DFT results

Compound & Method & Remark & Result \\
\hline
Σ9 (7 7 10)/(-1 -1 14)[1-10] asymmetric tilt grain boundary in bcc Ta & RPBE & the same calculation in r2SCAN missed its lab check; may depend on the cell's size & specific grain boundary energy 1.318 J/m² \\
Σ5 (310)[001] STGB in fcc Cu & RPBE & the same calculation in r2SCAN missed its lab check & specific grain boundary energy 0.787 J/m² \\
the (211) twin boundary in C11b MoSi2 & RPBE & not checked against measurements & specific grain boundary energy 1.415 J/m² \\
the Σ67 (337)[1-10] symmetric tilt grain boundary in fcc Ir & r2SCAN & this method missed its lab check & specific grain boundary energy 1.388 J/m²; GB excess volume per unit area 0.25 angstrom \\
Σ3 [1-10] asymmetric tilt grain boundary with (7 7 -11)/(-5 -5 13) boundary planes in fcc Rh & RPBE & the same calculation in r2SCAN missed its lab check & specific grain boundary energy 1.041 J/m² \\
Σ9 (111)/(-1-15)[1-10] asymmetric tilt grain boundary in fluorite NiSi2 & r2SCAN & not checked against measurements; a lower structure may exist & interfacial energy of the grain boundary 0.74 J/m²; excess volume per area, ΔV/A 0.54 angstrom \\
the (301)[010] symmetric tilt grain boundary in θ-CuAl2 & PBEsol & not checked against measurements; sensitive to the k-points & specific grain boundary energy 0.528 J/m² \\
the Σ3 (112)[1-10] symmetric tilt grain boundary in CsCl-type RuAl & RPBE & not checked against measurements & specific grain boundary energy 0.557 J/m² \\
Σ51 (117)[1-10] symmetric tilt grain boundary in CsCl-type IrAl & PBEsol & not checked against measurements & specific grain boundary energy 1.277 J/m² \\
Σ15 (5-12)[11-2] symmetric tilt grain boundary in diamond-cubic C & PBEsol & not checked against measurements; a lower structure may exist & specific grain boundary energy 4.355 J/m² \\
Σ11 (113)[1-10] symmetric tilt grain boundary in fluorite CoSi2 & PBEsol & not checked against measurements; may include another fault beside the boundary; a lower structure may exist & specific grain boundary energy 0.899 J/m² \\
Σ7 (321)[-111] symmetric tilt grain boundary in rock-salt TiN & r2SCAN & not checked against measurements & interfacial energy of the grain boundary 2.45 J/m²; excess volume per area, ΔV/A 0.44 angstrom \\
the (11-21)[1-100] symmetric tilt grain boundary in AlB2-type TiB2 & RPBE & not checked against measurements & specific grain boundary energy 2.509 J/m² \\
Σ19 (331)[1-10] symmetric tilt grain boundary in rock-salt ZrN & r2SCAN & not checked against measurements & interfacial energy of the grain boundary 2.195 J/m²; excess volume per area, ΔV/A 0.62 angstrom \\
C11b WSi2 grain boundary (asymmetric, 70°, planes (1 -1 0)/(5 -1 -12)) & PBEsol & not checked against measurements & interfacial energy of the grain boundary 1.75 J/m² \\
(-111) twin boundary of monoclinic HfO2 & HSE06 & not checked against measurements & specific grain boundary energy 0.965 J/m² \\
Σ53 (720)[001] symmetric tilt grain boundary in fcc Al & RPBE & the same calculation in r2SCAN missed its lab check & specific grain boundary energy 0.499 J/m² \\
Σ5 (201) twin boundary in B20 CoSi & r2SCAN & not checked against measurements & interfacial energy of the grain boundary 1.399 J/m²; excess volume per area, ΔV/A 0.32 angstrom \\
asymmetric 33.6° grain boundary (-2 -13 5)/(-3 -3 2) (Σ33) in bcc W & PBEsol & not checked against measurements & interfacial energy of the grain boundary 2.59 J/m² \\
[001] symmetric tilt GB Σ13(510) of bcc-Fe & r2SCAN & this method missed its lab check; r2SCAN probably overstates its magnetism & specific grain boundary energy 1.261 J/m²; GB excess volume per unit area 0.29 angstrom \\
asymmetric 46.4° grain boundary (12 -11 5)/(16 -3 -5) (Σ29) in bcc Mo & r2SCAN & not checked against measurements & interfacial energy of the grain boundary 2.19 J/m² \\
Nb (bcc) Sigma 19 (532)/[-111] symmetric tilt boundary & RPBE & the same calculation in r2SCAN missed its lab check; may depend on the cell's size & specific grain boundary energy 0.789 J/m² \\
Σ59 (7-13)[11-2] symmetric tilt grain boundary in rock-salt TiC & r2SCAN & not checked against measurements & interfacial energy of the grain boundary 2.437 J/m²; excess volume per area, ΔV/A 0.31 angstrom \\
(111) twin boundary of monoclinic ZrO2 & PBEsol & not checked against measurements & specific grain boundary energy 0.941 J/m² \\